Simulation summary

compound & method & segregation energy per defect [eV] \\
\hline
S-doped Cu Σ5(310) GB (interstitial site 1) & r²SCAN (on a learned potential's structure, coarse mesh) & -0.721 \\